Computed values

Compound, System, Theory, Remark, r(Al···O) of the scissile bond in the transition structure [Å], net Bader charge on the adsorbate in the activated complex [e], ZPVE correction to the forward barrier height [eV]
the reaction AlH2(hfac)* → AlH2* + hfac* on Al/Cu-terminated θ-CuAl2(101), hfac: hexafluoroacetylacetonate, rev-vdW-DF2, "the saddle has no imaginary mode on a rigid slab; the surface itself rearranges; the barrier may be too low, as DFT didn't follow the whole path; DFT didn't follow the whole path", 2.86, -1.67, -0.05